Q: What does PET-OMat-S (machine-learned potential) give for FeCoNi2 [Pmm2]?
A: The G_Hill is 91.80 GPa and the Young's modulus (Voigt–Reuss–Hill average) is 233.4 GPa.

Q: What does SevenNet-l3i5 (machine-learned potential) give for FeCoC2O6 [R-3]?
A: The G_Hill is 33.79 GPa, the Young's modulus (Voigt–Reuss–Hill average) is 92.12 GPa, the elastic stiffness coefficient c11 is 195.2 GPa, the elastic stiffness coefficient c12 is 118.6 GPa, the elastic stiffness coefficient c13 is 75.03 GPa and the elastic stiffness coefficient c33 is 127.4 GPa.

Task: estimate the PET-OMAD-S+D3(BJ) (machine-learned potential) result for Hg7S4Se3 [R3m].
Answer: G_Hill 12.22 GPa, Young's modulus (Voigt–Reuss–Hill average) 34.31 GPa, elastic stiffness coefficient c11 80.98 GPa, elastic stiffness coefficient c12 50.20 GPa, elastic stiffness coefficient c13 45.76 GPa and elastic stiffness coefficient c33 88.32 GPa

Q: What does rigid-ion Morse (force field) give for lithium niobate-type magnesium metatitanate?
A: The G_Hill is 103.8 GPa, the Young's modulus (Voigt–Reuss–Hill average) is 264.3 GPa, the elastic stiffness coefficient c11 is 344.8 GPa, the elastic stiffness coefficient c12 is 127.0 GPa, the elastic stiffness coefficient c13 is 119.3 GPa and the elastic stiffness coefficient c33 is 333.2 GPa.

Q: What does PET-OMat-S+D3(BJ) (machine-learned potential) give for ordered In0.75Ga0.25Se0.5S0.5 [P3m1]?
A: The G_Hill is 14.34 GPa, the Young's modulus (Voigt–Reuss–Hill average) is 36.87 GPa, the elastic stiffness coefficient c11 is 68.08 GPa, the elastic stiffness coefficient c12 is 24.02 GPa, the elastic stiffness coefficient c13 is 12.39 GPa and the elastic stiffness coefficient c33 is 38.34 GPa.

Task: estimate the GFN1-xTB (tight binding) result for fcc ruthenium metal.
Answer: G_Hill 149.5 GPa, Young's modulus (Voigt–Reuss–Hill average) 363.4 GPa, total energy relative to the hexagonal close-packed (A3) phase 28.96 meV atom⁻¹, ν (Hill average) 0.215, speed of sound (longitudinal, polycrystalline) 5.877 km s⁻¹ and transverse elastic wave velocity in the polycrystal 3.540 km s⁻¹
Experimentally, Ru (P63/mmc) has a shear modulus of 172.7 GPa and a transverse speed of sound of 3668 m/s (polycrystal, 293 K). Experimentally, Ru (hcp, P63/mmc) has a Young's modulus of 432 GPa, a Poisson's ratio of 0.25 (298 K, annealed) and a longitudinal speed of sound of 6530 m/s (293 K).

Q: What does PET-OMat-S (machine-learned potential) give for Ta4FeS8 [F-43m]?
A: The G_Hill is 23.64 GPa, the Young's modulus (Voigt–Reuss–Hill average) is 64.67 GPa, the elastic stiffness coefficient c11 is 101.8 GPa, the elastic stiffness coefficient c12 is 71.56 GPa, the elastic stiffness coefficient c44 is 31.88 GPa and the ν (Hill average) is 0.368.

Task: estimate the SevenNet-0 (machine-learned potential) result for ordered Ba0.5Sr0.5TiO3 [Fm-3m].
Answer: G_Hill 99.36 GPa, Young's modulus (Voigt–Reuss–Hill average) 247.7 GPa, elastic stiffness coefficient c11 288.2 GPa, elastic stiffness coefficient c12 100.1 GPa, elastic stiffness coefficient c44 103.1 GPa and ν (Hill average) 0.246

Q: What does SevenNet-l3i5 (machine-learned potential) give for TiMoN2 [P3m1]?
A: The G_Hill is 39.25 GPa, the Young's modulus (Voigt–Reuss–Hill average) is 111.5 GPa, the elastic stiffness coefficient c11 is 269.2 GPa, the elastic stiffness coefficient c12 is 176.7 GPa, the elastic stiffness coefficient c13 is 225.2 GPa and the elastic stiffness coefficient c33 is 436.2 GPa.

Task: estimate the PET-OMat-S (machine-learned potential) result for Zr6BSnSi [P-6].
Answer: G_Hill 57.60 GPa, Young's modulus (Voigt–Reuss–Hill average) 148.4 GPa, elastic stiffness coefficient c11 184.6 GPa, elastic stiffness coefficient c12 74.21 GPa, elastic stiffness coefficient c13 90.37 GPa and elastic stiffness coefficient c33 171.2 GPa

Q: What does MACE-MPA-0 (machine-learned potential) give for FePtPdNi [Pmmm]?
A: The G_Hill is 83.23 GPa, the Young's modulus (Voigt–Reuss–Hill average) is 218.3 GPa, the ν (Hill average) is 0.312, the speed of sound (longitudinal, polycrystalline) is 4.912 km s⁻¹, the transverse elastic wave velocity in the polycrystal is 2.570 km s⁻¹ and the Debye temperature from elastic constants is 357.6 K.

Q: What does SevenNet-l3i5 (machine-learned potential) give for Hg2Zn5S6Se [R3m]?
A: The G_Hill is 20.61 GPa, the Young's modulus (Voigt–Reuss–Hill average) is 55.49 GPa, the elastic stiffness coefficient c11 is 89.95 GPa, the elastic stiffness coefficient c12 is 44.13 GPa, the elastic stiffness coefficient c13 is 40.62 GPa and the elastic stiffness coefficient c33 is 113.6 GPa.

Task: estimate the r2SCAN result for rock-salt indium(III) nitride [Fm-3m].
Answer: G_Hill 106.3 GPa, Young's modulus (Voigt–Reuss–Hill average) 267.7 GPa, elastic stiffness coefficient c11 289.0 GPa, elastic stiffness coefficient c12 133.9 GPa and elastic stiffness coefficient c44 131.3 GPa

Q: What does SevenNet-l3i5 (machine-learned potential) give for HfSi5Ge6 [C2]?
A: The G_Hill is 20.57 GPa, the Young's modulus (Voigt–Reuss–Hill average) is 56.44 GPa, the ν (Hill average) is 0.372, the speed of sound (longitudinal, polycrystalline) is 4.684 km s⁻¹, the transverse elastic wave velocity in the polycrystal is 2.116 km s⁻¹ and the Debye temperature from elastic constants is 250.8 K.

Task: estimate the PBEsol result for CaCu2S2 [I4/mmm].
Answer: G_Hill 15.97 GPa, Young's modulus (Voigt–Reuss–Hill average) 45.10 GPa, elastic stiffness coefficient c11 160.0 GPa, elastic stiffness coefficient c12 38.56 GPa and elastic stiffness coefficient c13 54.65 GPa

Task: estimate the PBEsol result for ordered Cd0.5Hg0.5Se0.5Te0.5 [P3m1] (remark: doubtful).
Answer: G_Hill 12.75 GPa, Young's modulus (Voigt–Reuss–Hill average) 34.99 GPa, elastic stiffness coefficient c11 63.64 GPa, elastic stiffness coefficient c12 41.83 GPa, elastic stiffness coefficient c13 31.58 GPa and elastic stiffness coefficient c33 74.69 GPa